Simulation summary

PdSi, (100) film, about 11 Å thick, with Ge for the outermost Si
functional: PBEsol
density of states within about 0.2 eV of the Fermi level: 0.472 states/eV per atom

ordered Ge0.5Si0.5O2 (Pmn21), (100) surface, thickness t = 7.0 Å
functional: HSE06@PBE
calculated smallest direct gap: 2.840 eV

Pb3Se2Te (Immm), (001) surface, thickness t = 6.6 Å
functional: r2SCAN
work function: 4.32 eV

PtNi3Al4 (P4/mmm), neutral platinum-on-aluminum antisite defect (13-fold site), calculated in a cell of 32 atoms
functional: r2SCAN
mean outward shift of the defect site's first shell of neighbours: 0.059 Å
largest shift of a host atom: 0.159 Å

scheelite-type YVO4 (I41/a), (001) surface, 11.1 Å film
functional: r2SCAN
ionization potential: 7.59 eV

GaSe (P-6m2), neutral F interstitial, 32-atom cell
functional: PBE+D3(BJ)
largest shift of a host atom: 0.043 Å

ordered Cd0.5Mg0.5Cl2 (C2/m), free-standing 2D crystal, N = 3 layers
functional: PBE0
calculated smallest direct gap: 6.190 eV

ordered In0.25Ga0.75S, free-standing 2D crystal
functional: MS2
remark: doubtful: the cell and its end members may not have kept one structure
energy of mixing from InS and GaS as such sheets: 16.55 meV/atom

HfSTe (P3m1)
functional: LDA
formation energy: -1.25 eV per atom

Mn3Sn (P63/mmc), (0001) surface, thickness t = 8.5 Å
functional: LDA
remark: doubtful: it includes the strain energy of another functional's geometry
surface energy: 2.26 J/m²

Hg5In2Te8 (I-4m2), Ag substituting for Hg (site 1 of 2), 1 in 10
functional: PET-MAD-S 1.6 (machine-learned potential)
substitution energy: 0.49 eV

MgCd3Zn2O6 (P3m1)
functional: MACE-MPA-0 (machine-learned potential)
remark: doubtful: the cell and its end members may not have kept one structure
energy of mixing from Mg2ZnO3 and Cd2ZnO3 in the P-3m1 structure: 16.00 meV/atom

MgZn3O4 (P3m1), neutral Mg vacancy (site 2 of 2), 48-atom cell, from the pure elements
functional: r2SCAN
remark: doubtful: it includes the strain energy of another functional's geometry
formation energy: 9.10 eV

PbZnS2 (R3m), As substituting for S (3-fold site), 1 in 14
functional: PBE0
remark: doubtful
calculated widest gap near the Fermi level: 1.341 eV
calculated gap between filled and empty levels: 1.341 eV

CuAuSn, slab model of the (001) surface, thickness ≈ 13 Å, Sb substituted for the outermost Sn
functional: PBEsol
density of states within about 0.2 eV of the Fermi level: 0.403 states/eV per atom

cesium (P63/mmc)
functional: LDA
density of states within about 0.2 eV of the Fermi level: 1.118 states/eV per atom
mean Fermi velocity: 5.338 10⁵ m/s